formula	space group	system	functional	remark	E<sub>form</sub> [eV]
MgLaCu2Si2	C2/m	neutral Mg-on-Si antisite, 24-atom cell, from the pure elements	r²SCAN	-	1.4
Cd3HgZn2Te6	P1	neutral Te vacancy (site 6 of 6), 36-atom cell, from the pure elements	r²SCAN+rVV10	-	1.8
BaFeNiP2	C2	neutral Ni vacancy, 30-atom cell, from the pure elements	GGA-PBEsol	-	1.7
CaPt<sub>4</sub>Al<sub>6</sub>	P-6m2	point defect Pt<sub>Ca</sub><sup>0</sup>, 66-atom cell, μ<sub>i</sub> = μ<sub>i</sub>(pure element)	PET-OMat-S (machine-learned potential)	-	2.4
TlBi<sub>2</sub>Cl<sub>7</sub>	P-1	point defect v<sub>Cl</sub><sup>0</sup> (site 2 of 7), 40-atom cell, μ<sub>i</sub> = μ<sub>i</sub>(pure element)	DFT-LDA	doubtful: it includes the strain energy of another functional's geometry	3.3
Ti<sub>4</sub>NbMo<sub>3</sub>C<sub>4</sub>	R3m	point defect Nb<sub>Mo</sub><sup>0</sup>, 24-atom cell, μ<sub>i</sub> = μ<sub>i</sub>(pure element)	r²SCAN+SOC	doubtful: it includes the strain energy of another functional's geometry	-0.6
Pt2Au2Cu3	P-1	neutral Cu-on-Au antisite, 28-atom cell, from the pure elements	r²SCAN	-	-0.2
Ba<sub>7</sub>Al<sub>4</sub>Ge<sub>9</sub>	Fmm2	point defect v<sub>Ge</sub><sup>0</sup> (site 2 of 5), 40-atom cell, μ<sub>i</sub> = μ<sub>i</sub>(pure element)	PET-OMat-S (machine-learned potential)	-	1.4